Calculated properties

Compound & Symmetry & System & Theory & Remark & Result \\
\hline
an O vacancy with added 2 H near the interface of Al2SiO5 on GaN(0001) & - & 0.8 Å into the amorphous Al2SiO5 from interface 1, the Ga face, (0001), of GaN against Al2SiO5 & r²SCAN & one site in one model; a lower structure may be missing; not checked against measurements & binding energy of 2 H relative to free atoms (positive = bound), in charge state +2 before and after 6.11 eV; binding energy w.r.t. 2 gas-phase H atoms (positive when bound), mid-gap Fermi level of GaN 6.11 eV \\
indium zinc oxide (amorphous, 5 In per 1 Zn) & - & O atom (bonded to 4 In; 3.78 Å from the defect) at interstitial H (charge -1; as a hydroxyl; nearest metals Zn at 2.5 Å, In at 2.7 Å, In at 2.9 Å, In at 2.9 Å and In at 3.1 Å) & r²SCAN & such values missed their lab check; a learned potential made the glass; it may ionize in a larger cell; metals trap two of the electrons, and in HSE06 such forms are almost never as stable as charge +1; includes a lasting rearrangement of the glass & ¹⁷O quadrupole coupling constant (C_Q) -2.95 MHz; quadrupolar asymmetry parameter η$_Q$ 0.70 \\
(0001) surface of β-Si$_3$N$_4$ bearing 6.0 NH$_2$ and 6.0 NH per square nanometer & - & band of the antisymmetric N-H stretch of weakly hydrogen-bonded NH2 bonded to Si (the lower in wavenumber of 2 such; 2 modes per cell) at the reacting site after the step N-H* + HfI4 → N-HfI3* + HI, cell covering 1.5 square nanometres & r²SCAN+rVV10 & such values missed their lab check in r2SCAN+rVV10; the product may have lower forms; rough for a hydrogen-bonded group & ν$_{anh}$ (Morse estimate) 3411 cm^-1 \\
tetragonal GeO$_2$ & - & $\mathrm{Zn_{Ge}}$ defect, total magnetic moment 3 μB for q = +1 and 2 μB for q = 0 & DD-r²SCAN & - & trap level E$_t$ − E$_v$ (+/0) 0.51 eV; trap depth E$_c$ − E$_t$ (+/0) 4.49 eV \\
cleavage of adsorbed IrO(hfac) into surface-bound IrO and hexafluoroacetylacetonate fragments on Ir(100) & - & hfac: hexafluoroacetylacetonate & harmonic transition-state theory on r²SCAN+rVV10//rev-vdW-DF2 & the same calculation in rev-vdW-DF2 missed its lab check on barriers; the saddle is mainly another motion than the bond's breaking & log10(k$_f$/s⁻¹) at 200 °C 7.6; log10(k$_f$/s⁻¹) at 300 °C 8.5; log10(k$_f$/s⁻¹) at 400 °C 9.2; log₁₀(k_−1/s⁻¹), reverse step, per site with θ = 1 for each reacting adsorbate, T = 300 °C -1.6 \\
CH$_3$ coadsorbed with EtCp on Ru(10$\bar{1}$5) (EtCp preadsorbed at 1.8 nm⁻²) & - & 1.69 nm² of surface per periodic cell & r²SCAN+rVV10//rev-vdW-DF2 & the same calculation in rev-vdW-DF2 missed its lab check on clean surfaces; the clean surface's cell may differ in width & ΔΔE_ads vs. clean surface (positive = weaker binding) 0.15 eV \\
otherwise H-terminated diamond (110) surface & - & reaction Cl* + H* → HCl(g) (recombinative desorption) at two bonded surface atoms (C-Cl and C-H), cell cross-section 1.07 nm² parallel to the surface & ωB97M-V//r²SCAN+rVV10 & not checked against measurements & reaction energy to the separated products 2.71 eV; reaction energy to the adsorbed products, before desorption 2.51 eV; desorption energy of the gaseous product 0.20 eV \\
gas-phase reaction Ta(CH$_3$O)$_3$Cl$_2$ + CH$_3$OH → Ta(CH$_3$O)$_4$Cl + HCl & - & - & r²SCAN-D4//ωB97X-D3(BJ) & the same calculation in ωB97M-V missed its lab check on transition metals' reaction enthalpies & ΔH$_{rxn}$ at 298 K 4.5 kJ mol⁻¹ \\
amorphous In$_2$O$_3$ & - & O atom (bonded to 3 In; 3.17 Å from the defect) at an O vacancy holding two H (charge 0; as two H on metals; the missing O was bonded to 4 In; nearest metals In at 2.1 Å, In at 2.2 Å, In at 2.4 Å, In at 2.9 Å and In at 3.9 Å) & r²SCAN & such values missed their lab check; a learned potential made the glass & ¹⁷O quadrupole coupling constant (C_Q) 5.66 MHz; quadrupolar asymmetry parameter η$_Q$ 0.45 \\
Zn on Hf's site near the interface of amorphous HfO2 on amorphous InGa3Zn2O8 & - & 5.6 Å into the amorphous HfO2 from interface 2, at a site bonded to 7 O & HSE & one site in one model; a metastable level; includes a wider rearrangement of the stack; not converged with the cell's size; this method missed its lab check & ε(-1/-2) − E$_{VBM}$, a-InGa$_3$Zn$_2$O$_8$ 1.14 eV; E$_c$ − E(-1/-2), amorphous InGa$_3$Zn$_2$O$_8$ 1.72 eV; ε(-1/-2) − E$_{VBM}$, a-HfO$_2$ 1.03 eV; E$_c$ − E(-1/-2), amorphous HfO$_2$ 4.52 eV \\
gaseous dmp & - & name: 3-dimethylaminopropyl radical & binary-encounter-Bethe (BEB) theory on G0W0 levels//ωB97X-D3(BJ) & not checked against measurements & total electron ionization cross section at 70 eV 17.3 Å²; total electron ionization cross section at 100 eV 16.8 Å²; total electron ionization cross section at 200 eV 13.2 Å²; total electron ionization cross section at 500 eV 7.70 Å²; total electron ionization cross section at 1000 eV 4.65 Å² \\
coherent, periodic (110) multilayer of perovskite-phase BaTiO$_3$ and BaZrO$_3$ & - & cation planes per layer: 1 and 1 alternating, stress: 0, space group: P4mm, axes: pseudocubic, a ≤ b & LDA & the same calculation in r2SCAN+rVV10 missed its lab check; the cell is polar, so this may be a frozen ferroelectric's response & soft-mode wavenumber along a 140 cm^-1; wavenumber of the soft transverse optical phonon polarised along b 140 cm^-1; frequency of the soft mode polarized along c 135 cm^-1; fractional soft-mode contribution to ε$_{ion}$ along a 0.40; soft-mode fraction of the ionic dielectric constant along b 0.40; fraction of the c-axis ionic permittivity due to the soft mode 0.50 \\
one Ar atom on free-standing graphene with a trivacancy & - & - & RPBE-D3(0) on r²SCAN+rVV10 geometries & r2SCAN+rVV10 missed its lab check on the few such cases measured; assumes that the spin changes freely; partly strain, at r2SCAN+rVV10's lattice constant & through-plane migration barrier (physisorbed state → TS) 5.47 eV \\
3R-MoS2 & R3m & Sr on Mo's site & DD-RSH-CAM & this charge state isn't settled & nearest-neighbour Sr–S distance, charge state -3 2.68 Å; strontium displacement from the lattice site in the -3 charge state 0.02 Å \\
zinc-blende AlAs & F-43m & Sn on Al's site next to a vacancy of Al, in the lowest form on its migration path & HSE & a rival form or path lies close; not checked against measurements & min eig(P$_{ij}$), elastic dipole tensor, q = -2, E$_F$ − E$_{VBM}$ = 0 (positive for expansion) -2.4 eV; intermediate principal value of the elastic dipole tensor (positive = expansive) for charge state -2, Fermi level at the VBM -1.5 eV; largest principal value of the elastic dipole tensor in charge state -2 with the Fermi level at the VBM (positive for lattice expansion) -1.0 eV \\
gallium zinc oxide (amorphous, 1 Ga per 2 Zn) & - & O atom (neighbours Ga at 1.87 Å (which has 4 O), Ga at 1.91 Å (4 O), Ga at 2.01 Å (5 O), Zn at 2.37 Å (4 O); 2.94 Å from the defect) at an O vacancy (charge 0; the missing O was bonded to 1 Ga and 2 Zn; nearest metals Ga at 1.5 Å, Zn at 1.5 Å, Zn at 1.9 Å, Ga at 3.0 Å and Zn at 3.3 Å) & r²SCAN with half a core hole & such values missed their lab check; a learned potential made the glass & chemical shift of the O K absorption edge onset vs. the same atom with the defect absent -0.54 eV; O K-edge absorption centroid shift relative to the same atom without the defect -0.12 eV \\